Simulation summary

[DD-r²SCAN] baddeleyite-type HfO2, Ir substitutional on Hf (Ir_Hf), net spin moment: 0 μB for charge +1, 1 μB for charge 0 (remark: the spin is unsure; a lower electronic state was found; the host also self-traps holes; such barriers missed their lab check, and real ones can be far lower): classical capture barrier from the configuration-coordinate curves (hole capture at charge 0) = 0.09 eV, Marcus capture barrier (hole capture at charge 0) = 0.03 eV
[DD-r²SCAN] Si-I, interstitial Y (Y_i), net spin moment: 1 μB for charge +2, 2 μB for charge +1 (remark: the spin is unsure; from an extrapolated curve; such barriers missed their lab check, and real ones can be far lower): classical capture barrier from the configuration-coordinate curves (electron capture at charge +2) = 1.33 eV, classical capture barrier from the configuration-coordinate curves (hole capture at charge +1) = 1.02 eV
[HSE06] quartz (SiO2) [P3221], P–vacancy defect pair (P_Si–V_O), spin state with total moment 1 μB for defect charge +2 and 0 μB for defect charge +1, metastable form of the defect at charge +1 (remark: from an extrapolated curve; such barriers missed their lab check, and real ones can be far lower): classical capture barrier from the configuration-coordinate curves (electron capture at charge +2) = 2.26 eV